First-principles data

Formula & Case & Functional & Remark & Energy of the final state relative to the neutral passivated site alone and H2O in the gas [eV] \\
\hline
Ge dangling bond back-bonded to three Ge atoms near the GeO2/Ge(001) interface & 0.9 Å into the Ge from interface 1, total charge 0, reaction: Ge-H + H2O → Ge-OH + H2 & RPBE & one path at one site in one model; the products have a lower arrangement; not checked against measurements & 1.48 \\
a Si dangling bond (backed by three Si) near the interface of HfO2/SiO2 on Si(001) & 0.6 Å into the Si from interface 4, the lower (001) face of Si against SiO2, total charge 0, reaction: Si-H + H2O → Si-OH + H2 & RPBE & one path at one site in one model; an end point may not be fully relaxed; the products have a lower arrangement; not checked against measurements & 0.83 \\
a Si dangling bond (backed by two O and one Si) near the interface of SiO2 on Si(001) (model 2) & 0.9 Å into the amorphous SiO2 from interface 1, total charge 0, reaction: Si-H + H2O → Si-OH + H2 & HSE & one path at one site in one model; the products have a lower arrangement; not checked against measurements & 0.05 \\
near-interface Si dangling-bond defect (two Ge neighbors, one O neighbor) in HfO2/SiO2/strained Si0.75Ge0.25(001) (lattice-matched in plane to Si) & 0.4 Å into the Si0.75Ge0.25 from interface 4, the lower (001) face of Si0.75Ge0.25 against SiO2, total charge 0, reaction: among the atoms of Si-Cl + H2O, a step that breaks Si-Cl and forms Si-O, Hf-Cl and Cl-H & HSE & one path at one site in one model; not checked against measurements & -0.61 \\
Ga DB (As_2O back-bonded) near Al2O3/In0.5Ga0.5As(001) with cation termination & 0.5 Å into the In0.5Ga0.5As from interface 2, the lower cation-terminated (001) face of In0.5Ga0.5As against Al2O3, total charge 0, reaction: Ga-H + H2O → Ga-OH + H2 & r²SCAN & one path at one site in one model; an end point may not be fully relaxed; the path dips below its end; the products have a lower arrangement; not checked against measurements & -0.20 \\
Si DB with N_2O backbonding near the Si4O5N2/Si(001) interface & 4.1 Å into the amorphous Si4O5N2 from interface 1, total charge 0, reaction: Si-F + H2O → Si-OH + HF & r²SCAN+rVV10 & one path at one site in one model; an end point may not be fully relaxed; the path dips below its end; the products have a lower arrangement; not checked against measurements & 0.38 \\
a Si dangling bond (backed by two C and one N) near the interface of nitrided SiO2 on 4H-SiC(11-20) & 0.6 Å into the 4H-SiC from interface 1, total charge 0, reaction: Si-F + H2O → Si-OH + HF & HSE & one path at one site in one model; an end point may not be fully relaxed; not checked against measurements & 1.34 \\